{"formula": "GeSiO4", "sg": "C2/m", "case": "at 6 GPa", "xc": "PBEsol", "longest distance from O to its first shell of neighbours [Å]": 1.905, "change in volume [%]": -2.216}
{"formula": "C1 O8 Si3", "sg": "C2, #5", "case": "-1.5% biaxial strain in the (001) plane", "xc": "PBEsol", "longest distance from O to its first shell of neighbours [Å]": 1.623, "strain normal to the (001) plane [%]": 0.286}
{"formula": "Al1 Ga2 In1 O6", "sg": "Cm, #8", "case": "at 12 GPa", "xc": "PBE", "longest distance from O to its first shell of neighbours [Å]": 2.273, "change in volume [%]": -11.14}
{"formula": "ZrTiO₄ (zirconium titanate)", "sg": "C2/m, #12", "case": "+0.75% biaxial strain in the (010) plane", "xc": "PBEsol", "longest distance from O to its first shell of neighbours [Å]": 2.214, "strain normal to the (010) plane [%]": -0.579}
{"formula": "Cd1 O2 Zn1", "sg": "Pmc2₁, #26", "xc": "PBE", "longest distance from O to its first shell of neighbours [Å]": 2.245}
{"formula": "O5 Ti1 W1", "sg": "Amm2, #38", "case": "-3.6% biaxial strain in the (001) plane", "xc": "PBEsol", "longest distance from O to its first shell of neighbours [Å]": 2.109, "strain normal to the (001) plane [%]": 3.502}
{"formula": "PbSrHfSnO6", "sg": "Pmmm", "xc": "PBE", "longest distance from O to its first shell of neighbours [Å]": 2.078}
{"formula": "Ge1 O8 Si2 Sn1", "sg": "P1, #1", "case": "+0.75% uniaxial strain along [001]", "xc": "r2SCAN", "longest distance from O to its first shell of neighbours [Å]": 1.955}